{"formula": "LuRhF6", "sg": "R-3", "xc": "r2SCAN", "remark": "doubtful: two programs disagree under PBEsol", "volume [Å³ per atom]": 14.3}